MnRh (Pm-3m), (110) surface, 8.5 Å film / DFT-PBEsol / surface energy: 2.26 J m⁻²
VTiO4 (100) (Cmmm), 13.0 Å slab / DFT-PBE / surface energy: 0.19 J m⁻²
ordered Cd0.5Mg0.5Te (11-20) (P3m1), 7.0 Å slab / MACE-MPA-0+D3(BJ) (machine-learned potential) / surface energy: 0.38 J m⁻²
ThRhSi3 (I4mm), (100) surface, 4.2 Å film / PET-MAD-S 1.6 (machine-learned potential) / surface energy: 1.30 J m⁻²
cubic lithium iodide (110), 6.3 Å slab / PET-MAD-S 1.6+D3(BJ) (machine-learned potential) / surface energy: 0.36 J m⁻²
Heusler Co2FeGe (110) (Fm-3m), 8.0 Å slab / DFT-PBE (remark: doubtful: it includes the strain energy of another functional's geometry) / surface energy: 1.52 J m⁻²
rutile magnesium fluoride (001) (P42/mnm), 7.7 Å slab / WC (remark: doubtful: it includes the strain energy of another functional's geometry) / surface energy: 1.02 J m⁻²
BiCuOTe (100) (P4/nmm), 6.0 Å slab / DFT-PBEsol / surface energy: 0.49 J m⁻²
PdNiSi2 (Pmn21), (010) surface, 16.0 Å film / AM05 (remark: doubtful: it includes the strain energy of another functional's geometry) / surface energy: 2.01 J m⁻²
Mo3W2Nb (010) (Cmm2), 9.0 Å slab / DFT-PBE / surface energy: 2.86 J m⁻²
ordered In0.5Ga0.5N (010) (Cm), 8.4 Å slab / r2SCAN+D3(BJ)-ATM (remark: doubtful: it includes the strain energy of another functional's geometry) / surface energy: 1.74 J m⁻²
MoTiGe2 (010) (P-6m2), 4.5 Å slab / DFT-PBE / surface energy: 1.58 J m⁻²
Cs2O (R-3m), (11-20) surface, 10.7 Å film / DFT-PBE / surface energy: 0.15 J m⁻²
NiAs-type chromium antimonide (10-10) (P63/mmc), 10.4 Å slab / DFT-PBE / surface energy: 0.91 J m⁻²
ZrVC2 (R-3m), (10-10) surface, 4.5 Å film / DFT-PBE (remark: doubtful: it includes the strain energy of another functional's geometry) / surface energy: 3.47 J m⁻²
ZnCdSeTe (11-20) (P3m1), 8.7 Å slab / Stillinger-Weber (force field) / surface energy: 0.75 J m⁻²
ordered Hf0.5Zr0.5O2 (010) (Pc), 15.1 Å slab / PET-OMat-S (machine-learned potential) / surface energy: 1.68 J m⁻²
B2PSb (11-20) (P3m1), 6.9 Å slab / revPBE (remark: doubtful: it includes the strain energy of another functional's geometry) / surface energy: 0.67 J m⁻²
ordered Al0.5Ga0.5As (010) (Cm), 6.0 Å slab / MACE-MPA-0+D3(BJ) (machine-learned potential) / surface energy: 0.79 J m⁻²
alpha-gallium oxide (10-11), 6.3 Å slab / DFT-PBE / surface energy: 0.63 J m⁻²
ordered Mg0.6Zn0.4O (100) (C2/m), 4.3 Å slab / PBE+U (remark: doubtful: it includes the strain energy of another functional's geometry) / surface energy: 2.50 J m⁻²
ordered Ca0.25Sr0.75 (111) (Pm-3m), 13.6 Å slab / DFT-PBEsol (remark: doubtful: it includes the strain energy of another functional's geometry) / surface energy: 0.39 J m⁻²
Ge5C (11-20) (P3m1), 3.8 Å slab / DFT-PBEsol / surface energy: 0.58 J m⁻²
WTaN2 (11-20) (P3m1), 7.6 Å slab / DFT-PBEsol / surface energy: 1.49 J m⁻²